Simulation summary

Formula	Symmetry	System	Theory	Density of states N(E) averaged over approximately E_F ± 0.4 eV [states/eV per atom]	E(ε) − E(0) [meV/atom]	Shear stress τ [GPa]
NbWCo4	#187	+1.2% shear strain between [0001] and [1-100]	r2SCAN	1.410	0.517	1.143